Computed values

[r2SCAN+rVV10] rhombohedral Bi2FeAlO6 in R-3, neutral Al on the Fe site, 40-atom cell, μ_i = μ_i(pure element) (remark: not the ground state): energy of formation = -4.25 eV
[HSE06] orthorhombic InGaNAs(110) surface in Pmc2_1, 9.9-Å-thick slab: ionisation energy = 5.54 eV
[PBEsol] orthorhombic Ba2CaF6 in Immm: Hill-averaged shear modulus G_H = 24.51 GPa, E_VRH = 65.58 GPa, Poisson's ratio (Voigt–Reuss–Hill average) = 0.338, polycrystalline P-wave velocity = 4.662 km s⁻¹, transverse elastic wave velocity in the polycrystal = 2.307 km s⁻¹
[r2SCAN+D4] Cu2Te2O5Cl2 in P-4, F substituting for Cl, 1 in 8 (remark: not the ground state): net spin magnetisation per cell = 8 μ_B, largest single-site spin moment (m_max) = 0.706 μ_B
[MS-PBEl] orthorhombic ordered Hf1.5Ti1.5Al0.75In0.25 in Fmm2: density of states within about 0.4 eV of the Fermi energy = 0.938 states/eV per atom
[HSE06] hexagonal Zr5GeSb3 in P6_3/mcm: density of states within about 0.4 eV of the Fermi energy = 0.384 states/eV per atom
[HSE12s] orthorhombic LuScPd2 in Immm: calculated band gap = 0.00 eV
[PBEsol] orthorhombic Sr2PbGe2 in Cmmm, neutral Pb-site vacancy, 30-atom host supercell: density of states within about 0.4 eV of the Fermi energy = 0.441 states/eV per atom
[OFR2] RuCo2NiAl4 in P4/mmm, neutral N interstitial, 32-atom cell, from the pure elements (remark: doubtful: it includes the strain energy of another functional's geometry): energy of formation = 1.11 eV
[HISS] double perovskite Sc2MnNiO6(010) surface, 8.0-Å-thick slab (remark: not the ground state): ionisation energy = 7.51 eV
[TPSS] cubic SnS2 in Pa-3: reflectance at 589 nm = 42.08 %, n(589 nm) = 3.410, extinction coefficient κ (λ = 589 nm) = 2.025, n(193 nm) = 1.529, extinction coefficient κ (λ = 193 nm) = 2.028; vs expt.: SnS2 (P-3m1): refractive index = 2.16 (along c)
[SevenNet-0+D3(BJ) (machine-learned potential)] CdZnS2 in Pmm2, neutral Cd vacancy (site 1 of 2), 24-atom cell, from the pure elements: energy of formation = 3.30 eV